| Crystal | Space group | Functional | DD-r2SCANH minimum direct gap minus fundamental gap [eV] |
|---|---|---|---|
| TlAgI2 | I4/mcm | DD-r2SCANH with spin-orbit coupling | 0.00 |
| SnGeO4 | Cmmm | DD-r2SCANH with spin-orbit coupling | 0.00 |
| LiMg2AlS4 | I-4, tetragonal | DD-r2SCANH | 0.00 |
| BaAl2Sb2O7 | R32, rhombohedral | DD-r2SCANH with spin-orbit coupling | 0.39 |
| LaY2Si6N11 | P4bm, tetragonal | DD-r2SCANH with spin-orbit coupling | 0.00 |
| potassium magnesium phosphate (KMgPO4) | P2_1, monoclinic | DD-r2SCANH | 0.00 |
| CuCd2GaS4 | Cm, monoclinic | DD-r2SCANH with spin-orbit coupling | 0.00 |
| ScSbO4 | Cmmm, orthorhombic | DD-r2SCANH with spin-orbit coupling | 0.00 |